Computed values

compound, symmetry, case, theory, remark, result
SnGe14Si, R3m, -, r2SCAN meta-GGA, -, lattice constant a 4.044 Å; lattice constant c 79.24 Å
La₂PoH₄, R-3m, "neutral La self-interstitial, 49-atom cell, from the pure elements", GGA-PBEsol, -, formation energy 3.88 eV
D022 niobium trialuminide, -, -, r²SCAN+SOC, -, density of states within about 0.4 eV of the Fermi level 0.153 states/eV per atom
MgCu₂GeSe₄, I-42m, "(100) surface plane, 5.7 Å film", GGA-PBEsol, -, calculated band gap 1.69 eV
TiSnPt₂Se₈, P3m1, "Al at the Sn position, 1 in 4", GFN1-xTB (tight binding), -, density of states within about 0.4 eV of the Fermi level 0.775 states/eV per atom
AsNbO4, P21, "Ge substituting for As, 1 in 4", r²SCAN+D3(BJ)-ATM, -, net spin moment of the cell 1 μB; largest spin moment on one atom 0.151 μB
CaW2B6, Immm, "neutral B vacancy (3-fold site), 27-atom cell, from the pure elements", rMS-RPBEl, doubtful: it includes the strain energy of another functional's geometry, formation energy 2.69 eV
K₂NaZnF₆, I4/m, "Sr at the K position, 1 in 6", HISS, -, density of states within about 0.4 eV of the Fermi level 0.318 states/eV per atom
Al₂Ge₂O₇, P2₁/c, -, DFT-LDA, -, calculated smallest direct gap 3.445 eV
Na3WO3F3, R3, -, HSE06 hybrid DFT, -, calculated widest gap near the Fermi level 6.093 eV; calculated gap between filled and empty levels 6.093 eV
ScHfZr₆, Amm2, "vanadium at the Hf position, 1 in 4", SevenNet-0 (machine-learned potential), -, substitution energy 0.88 eV
Li₂CaBr₄, C2/m, -, GGA-PBEsol, -, calculated smallest direct gap 4.596 eV